Simulation summary

Q: What does r2SCAN give for intermetallic TmNiGa [Pnma]?
A: The E_f is -0.70 eV per atom.

Q: What does r2SCAN give for Li2GeTe3 [Cc]?
A: The E_f is -0.61 eV per atom.

Task: estimate the r2SCAN result for MoNiP8 [P-31c].
Answer: E_f -0.31 eV per atom

Task: estimate the r2SCAN result for cubic PbMn7O12.
Answer: E_f -1.99 eV per atom

Q: What does r2SCAN give for BiAsO4 [I41/a]?
A: The E_f is -1.43 eV per atom.
In the lab, BiAsO4 (phase not stated) shows a formation enthalpy of -795.21 kJ/mol (298.15 K).

Q: What does r2SCAN give for intermetallic ReIrBe [Ima2] (without spin polarization)?
A: The E_f is -0.26 eV per atom.

Task: estimate the HSE06 result for Ba3(PO4)2 [R-3m].
Answer: E_f -3.01 eV per atom
In experiments on it, the formation enthalpy is -998 kcal/mol (298 K).

Q: What does r2SCAN+rVV10 give for zinc-blende ZnS [F-43m]?
A: The E_f is -0.97 eV per atom.
Measurements on it find a formation enthalpy of -49.2 kcal/mol (zinc blende, 298 K).

Q: What does r2SCAN give for Mn5Fe5Si6 [Amm2]?
A: The E_f is -0.34 eV per atom.

Task: estimate the r2SCAN+rVV10 result for the gallium sulfide GaS [R-3m].
Answer: E_f -0.77 eV per atom
In experiments on GaS (P63/mmc), the formation enthalpy is -50 kcal/mol (298 K).

Q: What does r2SCAN+rVV10 give for the silver copper vanadium telluride Ag2CuVTe4 [P-42m]?
A: The E_f is -0.20 eV per atom.

Task: estimate the HSE06 result for the hafnium molybdenum nitride HfMoN2 [Pnma].
Answer: E_f -1.16 eV per atom